Simulation summary

Crystal & Case & Theory & Remark & Quadrupole coupling eQVzz/h of ⁷⁵As [MHz] \\
\hline
gallium arsenide & complex of Ga on the As site and a Zn-on-Ga substitution (GaAs–ZnGa), charge 0, spin 1/2, about Cs symmetry, nucleus: As with 4 Ga at 2.45 to 2.46 Å, 4.02 Å from the atom with the most spin, mean of 2 alike & DD-PBE0 on HSE06 geometries & probably depends on the cell's size; the sign means little, as η is near 1 & 16.6 \\